## tantalum disilicide (10$\bar{1}$0) (P6$_4$22)/Cu$_2$SiSe$_3$(010) (Cc)
r2SCAN+rVV10 results
shortest distance across: 2.28 Å
interface dipole: -1.07 eV

## P63/mmc Zr(10-11) on F-43m LuNiSb(110)
r2SCAN+rVV10 results
shortest distance across: 2.53 Å
interface dipole: 0.22 eV

## iron rhodium (110) (Pm$\bar{3}$m)/Al$_5$C$_3$N(0001) (P6$_3$/mmc)
r2SCAN+rVV10 results
shortest distance across: 2.22 Å
interface dipole: 1.53 eV

## platinum(100) (Fm$\bar{3}$m)/tin monoxide (001) (P4/nmm)
r2SCAN+rVV10 results
shortest distance across: 2.76 Å
interface dipole: 1.55 eV

## Fm-3m Fe3Si(100) on Pmc21 AlInN2(100) [wurtzite (11-20)]
r2SCAN+rVV10 results
shortest distance across: 1.95 Å
interface dipole: 0.36 eV

## titanium trialuminide (112) (I4/mmm)/Zn$_2$PN$_3$(100) (Cmc2$_1$)
r2SCAN+rVV10 results
shortest distance across: 2.01 Å
interface dipole: 0.68 eV

## P21/c MoO2(10-1) on F-43m AlAs(110)
r2SCAN+rVV10 results
shortest distance across: 1.76 Å
interface dipole: -0.27 eV

## Fm-3m TaN(100) on I-42d CuAlTe2(001)
r2SCAN+rVV10 results
shortest distance across: 2.85 Å
interface dipole: -2.15 eV